compound; case; method; remark; result
SiH2I2 on TiN(111) terminated by a complete O layer in the following N positions, with H on one third of the O; molecular adsorption, coverage 1.08 nm⁻²; rev-vdW-DF2; "not checked against measurements; an idealized termination"; adsorption energy, defined as E(adsorbate/surface) − E(surface) − E(free adsorbate) -0.55 eV
CoCp(CO)2 adsorbed on amorphous HfO2 with 6.7 OH per nm²; molecular adsorption, coverage 0.84 nm⁻²; HSE06-D3//r2SCAN+rVV10; "not checked against measurements; one small patch, and a learned potential made the glass"; adsorption energy, defined as E(adsorbate/surface) − E(surface) − E(free adsorbate) -1.12 eV
amorphous Al2O3 bearing 7.2 OH per nm², with adsorbed GeCl4; molecular adsorption, coverage 0.90 nm⁻²; RPBE-D3//r2SCAN+rVV10; "not checked against measurements; one small patch, and a learned potential made the glass; the surface is metastable, as it has a lower form; a bond of the surface opens"; adsorption energy, defined as E(adsorbate/surface) − E(surface) − E(free adsorbate) -0.64 eV
atomic F adsorbed on Ge(111), with one Cl on each top Ge atom; coverage 0.80 per nm²; HSE06-D3//r2SCAN+rVV10; "not checked against measurements; the program warned about an electronic state; the gap nearly closes, so it's sensitive to the cell and method"; "adsorption energy, defined as E(adsorbate/surface) − E(surface) − E(free adsorbate) -2.15 eV; adsorption energy with respect to 1/2 F2(g) -1.38 eV"
AlHMe2 adsorbed on bare NiAl(110); coverage 1.08 per nm², intact; rev-vdW-DF2; "the same calculation in r2SCAN+rVV10 missed its lab check; partly dissociated, with a bond stretched by over 18%; counts from the monomer, though the vapour can be largely dimers"; adsorption energy, defined as E(adsorbate/surface) − E(surface) − E(free adsorbate) -1.78 eV
NH3 on the (110) surface of molybdenum precovered with 1.7 (CH3)3CN species per nm²; periodic surface cell of 1.75 square nanometres; optB88-vdW//rev-vdW-DF2; the same calculation in rev-vdW-DF2 missed its lab check on clean surfaces; energy of adsorption (negative = exothermic) -1.03 eV
pyridine adsorbed on hydroxylated monoclinic ZrO2(-111), with 4.5 bridging OH per nm²; molecular adsorption, coverage 0.75 nm⁻²; RPA@PBEsol//r2SCAN+rVV10; not checked against measurements; adsorption energy, defined as E(adsorbate/surface) − E(surface) − E(free adsorbate) -1.09 eV
SiCl3N(CH3)2 adsorbed on Ni-terminated δ-Ni2Si(100) (axes b < a < c); -; rev-vdW-DF2; this method missed its lab check; "energy of adsorption (negative = exothermic) -1.44 eV; formation energy relative to CH4(g), NH3(g), SiH4(g), HCl(g) and H2(g) -2.53 eV"
HfCp(NMe2)3 adsorbed on bare α-MoO3(010); molecular adsorption, coverage 0.77 nm⁻²; HSE06-D3//r2SCAN+rVV10; "not checked against measurements; the program warned about an electronic state; the gap nearly closes, so it's sensitive to the cell and method"; adsorption energy, defined as E(adsorbate/surface) − E(surface) − E(free adsorbate) -1.00 eV
BCl3_ads on nickel (111); -; optB88-vdW//rev-vdW-DF2; the same calculation in rev-vdW-DF2 missed its lab check; "energy of adsorption (negative = exothermic) -1.09 eV; formation energy relative to HCl(g), BH3(g) and H2(g) -3.52 eV"
amorphous SiO2 bearing 4.1 OH per nm², with adsorbed PH3; molecular adsorption, coverage 0.69 nm⁻²; RPA@PBEsol//r2SCAN+rVV10; "not checked against measurements; one small patch, and a learned potential made the glass; the surface is metastable, as it has a lower form"; adsorption energy, defined as E(adsorbate/surface) − E(surface) − E(free adsorbate) -0.36 eV
CF2 adsorbed on Si(111), with one Cl on each top Si atom; coverage 0.87 per nm², intact; r2SCAN+rVV10 in VASP; "not checked against measurements; at best metastable, as a reacted form is lower in r2SCAN+rVV10"; adsorption energy, defined as E(adsorbate/surface) − E(surface) − E(free adsorbate) -0.15 eV
PF3 on Ni/Si-terminated NiSi(111); -; RPBE//rev-vdW-DF2; the same calculation in rev-vdW-DF2 missed its lab check; "energy of adsorption (negative = exothermic) -0.30 eV; formation energy relative to HF(g), PH3(g) and H2(g) -1.31 eV"
tricarbonyl(2,3-dimethylbutadiene)ruthenium adsorbed on bare W(110); molecular adsorption, coverage 0.88 nm⁻²; rev-vdW-DF2; "the same calculation in r2SCAN+rVV10 missed its lab check; at best metastable, as a reacted form is lower in r2SCAN+rVV10"; adsorption energy, defined as E(adsorbate/surface) − E(surface) − E(free adsorbate) -5.09 eV
HfCl4 adsorption on GaN(0001) covered by NH2 on 0.75 and NH3 on 0.25 of the top Ga atoms; molecular adsorption, coverage 0.95 nm⁻²; ωB97M-V//r2SCAN+rVV10; "not checked against measurements; the slab has an unscreened polarization field"; adsorption energy, defined as E(adsorbate/surface) − E(surface) − E(free adsorbate) -1.82 eV
cyclo-C(CHCH3)CHCHCHCH adsorption structure on Ir(211); -; RPBE//rev-vdW-DF2; the same calculation in rev-vdW-DF2 missed its lab check; "energy of adsorption (negative = exothermic) -2.12 eV; formation energy ΔE_f with respect to gaseous CH4 and H2 6.91 eV"
AlCl3 on clean Si0.5Ge0.5(100), p(2×2) reconstruction with asymmetric (buckled) dimers; molecular adsorption, coverage 0.82 nm⁻²; HSE06-D3//r2SCAN+rVV10; "the same calculation in r2SCAN+rVV10 missed its lab check; one random arrangement of the alloy; counts from the monomer, though the vapour can be largely dimers"; adsorption energy, defined as E(adsorbate/surface) − E(surface) − E(free adsorbate) -2.22 eV
CO adsorbed on bare MgO(100); coverage 0.71 per nm², intact; HSE06-D3//r2SCAN+rVV10; -; adsorption energy, defined as E(adsorbate/surface) − E(surface) − E(free adsorbate) -0.32 eV
MeSH adsorbed on 4H-SiC(0001), with one OH on each top Si atom; molecular adsorption, coverage 1.02 nm⁻²; ωB97M-V//r2SCAN+rVV10; "not checked against measurements; an idealized termination"; adsorption energy, defined as E(adsorbate/surface) − E(surface) − E(free adsorbate) -0.31 eV
benzene adsorbed on bare CoSi2(111), ending in a Si-Co-Si trilayer; molecular adsorption, coverage 0.91 nm⁻²; rev-vdW-DF2; not checked against measurements; adsorption energy, defined as E(adsorbate/surface) − E(surface) − E(free adsorbate) -0.37 eV
TiCl4 adsorbed on the bare (111) facet of Al; molecular adsorption, coverage 0.91 nm⁻²; rev-vdW-DF2; the same calculation in r2SCAN+rVV10 missed its lab check; adsorption energy, defined as E(adsorbate/surface) − E(surface) − E(free adsorbate) -1.24 eV
CO adsorbed on θ-TaN(0001), with a full layer of NH in the places of the next N; coverage 1.12 per nm², intact; rev-vdW-DF2; "not checked against measurements; an idealized termination; a bond of the surface opens"; adsorption energy, defined as E(adsorbate/surface) − E(surface) − E(free adsorbate) -0.69 eV
Al(C2H5)3(ads) on (Al,Sc)-terminated Al3Sc(111) (Sc precoverage = 10.3 atoms/nm²); periodic surface cell of 1.16 square nanometres; r2SCAN+rVV10//rev-vdW-DF2; "the same calculation in rev-vdW-DF2 missed its lab check on clean surfaces; the surface itself rearranges"; "energy of adsorption (negative = exothermic) -3.29 eV; coverage-induced change in adsorption energy from the clean surface (positive if weaker) -1.83 eV"
NH3 on the clean bixbyite Y2O3(111) surface; molecular adsorption, coverage 0.52 nm⁻²; RPA@PBEsol//r2SCAN+rVV10; not checked against measurements; adsorption energy, defined as E(adsorbate/surface) − E(surface) − E(free adsorbate) -0.90 eV